crystal & case & theory & remark & result \\
\hline
a-InGaZnO$_4$ with 6.9 surface OH sites per nm² & band of the antisymmetric deformation of CH3 bonded to C (6 modes per cell) at the reacting site after the step O-H* + Si(OEt)4 → O-Si(OEt)3* + EtOH, cell area 1.2 nm² & r2SCAN+rVV10 & not checked against measurements; one small patch, and a learned potential made the glass; the product may have lower forms & out-of-plane IR intensity per cell 7.1 km/mol \\
Si0.5Ge0.5(100), with OH on each dimer's Si and H on its Ge, on alternate sides of the row & surface Si atom (bonded to O and Ge, and to 2 F of the adsorbate; 0.4 Å below the adsorbate-free surface's top heavy atom) beside reacted F2 (split into 2 × F (on Si)), coverage 0.82 per nm² & r2SCAN on r2SCAN+rVV10 geometries & one random arrangement of the alloy; other products may be lower & net Bader charge of the silicon atom in the ground state 2.53 e; Q$_{Bader}$ of Si (final state, incl. core-hole charge) 2.42 e \\
α-alumina & pair made of Ge substituting for Al and Mg substituting for Al, charge -1, spin 1/2, about C3 symmetry, nucleus: Al with 6 O at 1.83 to 1.99 Å, 2.83 Å from the atom with the most spin, mean of 3 alike & DD-PBE0 on HSE06 geometries & this charge is never the stable one & ²⁷Al nuclear quadrupole coupling constant (NQCC) 3.07 MHz; spin density integrated over the atom's Voronoi cell -0.001 electrons \\
unpassivated GaAs(110) surface & reaction SiH3(NiPr2) → SiH3* + NiPr2* (dissociative adsorption), 1.35 nm² surface cell & r2SCAN+rVV10 & this method missed its lab check on barriers; a higher saddle may lie on the way & activation energy from the adsorbed state 1.36 eV; ΔE‡ measured from the infinitely separated reactants 0.54 eV; reverse barrier 0.93 eV; energetic span of the reaction path (largest rise from any state to a later one) 1.36 eV \\
Mg_Ga defect near the interface between amorphous HfO$_2$ and the amorphous InGa$_3$Zn$_2$O$_8$ beneath it & distance to interface 2 = 0.5 Å, in a-InGa$_3$Zn$_2$O$_8$, O coordination number 4 & HISS & one site in one model; a metastable level in HSE06; the same calculation in HSE06 missed its lab check & 0/-1 CTL referenced to the VBM of amorphous InGa$_3$Zn$_2$O$_8$ 1.43 eV \\
bare rutile SnO2(110) & ordered monolayer of the sulfonic acid C4H10O3S (R-SO3H → RSO3* + H*, R = butyl, H* on a surface anion) & rev-vdW-DF2 & this kind of calculation missed its lab check; sensitive to the slab's thickness; at one density or more, not every molecule is bonded to the surface & most favourable monolayer density in terms of energy per molecule (of 2.33, 3.11 and 4.66) 2.33 molecules/nm² \\
amorphous mixed oxide of indium, gallium and zinc in the atomic proportions 1:3:6 & O atom (bonded to 2 Ga and 1 Zn at 1.86 to 2.02 Å), defect-free quenched configuration #7 & LAK on r2SCAN geometries & such values missed their lab check; a learned potential made the glass & ¹⁷O quadrupole coupling C_Q (eQV_zz/h) 5.33 MHz \\
gaseous InMePh & name: methyl(phenyl)indium & binary-encounter-Bethe (BEB) theory on G0W0 levels//ωB97X-D3(BJ) & not checked against measurements & rate coefficient for ionization by electron impact (Maxwell–Boltzmann distribution, k_BT_e = 2 eV) 1.3e-15 m³/s; rate coefficient for ionization by electron impact (Maxwell–Boltzmann distribution, k_BT_e = 3 eV) 7.6e-15 m³/s; rate coefficient for ionization by electron impact (Maxwell–Boltzmann distribution, k_BT_e = 5 eV) 3.9e-14 m³/s; rate coefficient for ionization by electron impact (Maxwell–Boltzmann distribution, k_BT_e = 10 eV) 1.8e-13 m³/s \\